DFT results

Ti-Cu-Zn-Al compound TiCu4ZnAl2 (#123) / DFT (r2SCAN) / lattice constant a 4.030 Å / cell length c 6.476 Å
zinc hafnium oxide (Zn2HfO4) (#55) / DFT (r2SCAN) / heat of formation -2.54 eV atom⁻¹
Ti-Pd-Zn compound TiPd2Zn3 (#99) / DFT-PBEsol / mean density of states in a window of roughly ±0.4 eV centred on EF 0.563 states/eV per atom / DOS spin polarization near EF 2.33 % / highest spin moment of any atom 0.351 μB
scandium silver telluride (ScAgTe2) (#113), (001) face, 13.7 Å film / BEEF-vdW / conduction band minimum below the vacuum level 4.42 eV
Sr-Sc-In compound SrSc2In3 (#123) / hybrid DFT (HSE06) / mean density of states in a window of roughly ±0.2 eV centred on EF 0.542 states/eV per atom
NbRh2Pd (P4/mmm), Au substituting for Pd, 1 in 8 / revTPSS / mean density of states in a window of roughly ±0.4 eV centred on EF 0.628 states/eV per atom
Ta2WSe4Te2 (P3m1), S substituting for Te (site 1 of 2), 1 in 8 / DFT (LDA) (remark: doubtful: it includes the strain energy of another functional's geometry) / substitution energy E_sub -1.58 eV
trigonal BaSi2 (P-3m1) / DFT (r2SCAN) / mean density of states in a window of roughly ±0.4 eV centred on EF 0.282 states/eV per atom
YInSe3 (P21/m), (010) surface, 4.1 Å film / DFT-PBEsol / ionisation energy 5.72 eV
δ-AuSn (#194), Pd-on-Au substitution (PdAu), 1 in 16 / hybrid DFT (HSE06) / substitution energy E_sub -1.03 eV
HfTiGe2O8 (#47) / DFT-PBEsol / computed maximum bandgap in the neighbourhood of the Fermi energy 1.261 eV / computed energy gap between occupied and unoccupied states 1.261 eV
ZrTi3N4H4 (#107) / PET-MAD-S 1.6 (machine-learned potential) / volume per atom 10.2 Å^3/atom